Calculated properties

Calculations on a two-dimensional crystal of BiIn2SbTe6 in Pm (2-layer) with r²SCAN+D3(BJ) (remark: doubtful) yield an electron affinity (EA) of 4.61 eV.

With GGA-PBEsol, we obtain for a neutral Se vacancy (next to 3 Ga) in a sheet of InGa3Se3S (48-atom cell) an electron affinity (EA) of 4.51 eV.

Calculations on a (100) slab of ordered ZnSe0.2Te0.8 in I-4m2 (film 6.4 angstroms in thickness) with GGA-PBEsol yield an electron affinity (EA) of 3.77 eV.

With GGA-PBEsol, we obtain for a (010) slab of In3NAsSb in Cm (film 6.1 angstroms in thickness) an electron affinity (EA) of 4.33 eV.

Calculations on the (001) surface of CsYbI3 in Pnma (8.3 Å film) with GGA-PBEsol yield an electron affinity (EA) of 2.59 eV.

Calculations on a (001) slab of Ra2GeO4 in I4/mmm (film 13.3 angstroms in thickness) with r²SCAN+D3(BJ) yield an electron affinity (EA) of 0.58 eV.

Calculations on a (010) slab of BaTeI in Immm (film 13.0 angstroms in thickness) with HSE12 yield an electron affinity (EA) of 2.96 eV.

Calculations on a (010) slab of Ag2HgGeSeTe3 in Cm (film 8.9 angstroms in thickness) with HSE yield an electron affinity (EA) of 4.16 eV.

With vdW-DF-C09, we obtain for a (010) slab of Mg2Nb2O7 in C2/m (film 4.4 angstroms in thickness) an electron affinity (EA) of 2.66 eV.

With GGA-PBEsol, we obtain for the (11-20) surface of HgPbO3 in R-3 (8.7 Å film) an electron affinity (EA) of 6.37 eV.

With HSE12, we obtain for C substituting for H in a sheet of LuHCl (1 in 8) (remark: doubtful: the run may have ended in a false, metastable or unconverged electronic or spin state) an electron affinity (EA) of 3.49 eV.

Calculations on a (001) slab of Ba2NiN2 in I4/mmm (film 18.9 angstroms in thickness) with r²SCAN+rVV10 yield an electron affinity (EA) of 1.00 eV.

Calculations on a (11-20) slab of ordered Hg0.5Zn0.5O in R-3m (film 9.6 angstroms in thickness) with r²SCAN yield an electron affinity (EA) of 4.25 eV.

Calculations on a (010) slab of CsCNSe in Pnma (film 6.3 angstroms in thickness) with r²SCAN yield an electron affinity (EA) of 1.07 eV.

With r²SCAN+rVV10, we obtain for a sheet of WMoS3Se in C2/m (1 layer) (remark: doubtful) an electron affinity (EA) of 3.93 eV.

With HSE, we obtain for a (100) slab of BaPb2F5I in P4/nmm (film 9.0 angstroms in thickness) an electron affinity (EA) of 3.10 eV.

With HSE, we obtain for a (001) slab of BaTeO4 in P2_1/c (film 20.3 angstroms in thickness) an electron affinity (EA) of 2.09 eV.

Calculations on a two-dimensional crystal of SnPtS3Se in Cm (1L nanosheet) with HISS+SOC (remark: doubtful) yield an electron affinity (EA) of 4.52 eV.

With HSE12s, we obtain for a (110) slab of PbCO2Cl in C2/m (film 12.4 angstroms in thickness) an electron affinity (EA) of 3.03 eV.

Calculations on the (10-10) surface of NaClF2 in R-3m (5.4 Å film) with GGA-PBEsol yield an electron affinity (EA) of 4.39 eV.

Calculations on a (010) slab of Ag2GeTe3 in Cmc2_1 (film 7.6 angstroms in thickness) with HSE yield an electron affinity (EA) of 4.16 eV.

With MS0, we obtain for a neutral S-on-P antisite defect in a sheet of AuPS2 (32-atom host supercell) (remark: doubtful) an electron affinity (EA) of 5.25 eV.

Calculations on the (010) surface of Hg2Zn3Se4Te in R3m (6.3 Å film) with HSE03 yield an electron affinity (EA) of 4.06 eV.

Calculations on a (11-20) slab of Cs4ZnAs2 in R-3m (film 15.4 angstroms in thickness) with r²SCAN yield an electron affinity (EA) of 1.61 eV.

Calculations on a two-dimensional crystal of HfZr2S6 in P-31m (1L nanosheet) with rev-vdW-DF2 yield an electron affinity (EA) of 5.42 eV.

With GGA-PBEsol, we obtain for a neutral Hf monovacancy in a sheet of ordered Hf0.5Zr0.5S2 (24-atom host supercell) an electron affinity (EA) of 5.24 eV.

With HSE, we obtain for a (11-20) slab of Na2ScO6I in R-3 (film 8.2 angstroms in thickness) an electron affinity (EA) of 4.71 eV.

With HSE, we obtain for a (100) slab of BiF3 in Cmcm (film 9.5 angstroms in thickness) an electron affinity (EA) of 1.96 eV.

With HSE, we obtain for a (100) slab of ordered In0.6Ga0.4Sb in I-4m2 (film 6.7 angstroms in thickness) an electron affinity (EA) of 4.33 eV.

With r²SCAN+D3(BJ)-ATM, we obtain for a (010) slab of Rb2TiF5 in Immm (film 6.3 angstroms in thickness) an electron affinity (EA) of 1.86 eV.

Calculations on a (100) slab of Cs2TeCl4Br2 in I4/mmm (film 3.8 angstroms in thickness) with HSEsol yield an electron affinity (EA) of 3.23 eV.

With GGA-PBEsol, we obtain for the (001) surface of Na3Ca2BiO6 in Fddd (10.0 Å film) an electron affinity (EA) of 2.61 eV.